Q: What does r2SCAN meta-GGA give for HfTlCsO3 [Cmcm]?
A: The electronic permittivity by r2SCAN is 3.63.

Q: What does r²SCAN+U give for Mo2CrLiO8 [P2]?
A: The formation energy is -2.0 eV per atom.

Q: What does r²SCAN+rVV10 give for Au2HgSe2 [Cmce]?
A: The volume is 26 Å³ per atom.

Q: What does r2SCAN meta-GGA give for NdThOs3Si3 [P4/nmm]?
A: The density is 11.51 g/cm³, the energy above competing phases is 32 meV/atom and the states at Fermi level is 0.47 per eV per atom.

Task: estimate the PBEsol+DMFT at 600 K with U = 5.1 eV and a fixed double counting, paramagnetic result for Na4Ti3O6 [R-3m] (u: 5.1, double counting: fixed, kelvin: 600).
Answer: paramagnet's gap by DMFT 0.0 eV, mass enhancement by DMFT 1.8, electronic heat capacity coefficient γ by DMFT, per formula unit 33.4 mJ/(mol K²), paramagnet's largest lasting local moment along one axis by DMFT 0.4 μB and largest instantaneous local moment along one axis by DMFT 1.40 μB

Task: estimate the DFT (PBE) result for SnIrSr [P4/nmm].
Answer: density 8.47 g/cm³, energy above competing phases 30 meV/atom, cohesive energy 4.50 eV/atom and states at Fermi level 0.58 per eV per atom

Task: estimate the HSE06 hybrid DFT result for Ba2SrO6 [P-62m].
Answer: calculated band gap 4.5 eV

Q: What does DFT (PBE) give for Mo7U [Im-3m]?
A: The formation energy is 0.1 eV per atom.

Task: estimate the HSEsol result for AgBr2 [C2/m].
Answer: volume 30 Å³ per atom

Task: estimate the HSE06 hybrid DFT result for OsLaRa2O6 [Fm-3m].
Answer: volume 16 Å³ per atom

Q: What does r2SCAN meta-GGA give for CsZnSbTeSe2 [Cmc21]?
A: The net magnetic moment is 0.0 μB per atom.

Q: What does r²SCAN+U give for CrAs2O7 [P21/c]?
A: The volume is 13 Å³ per atom.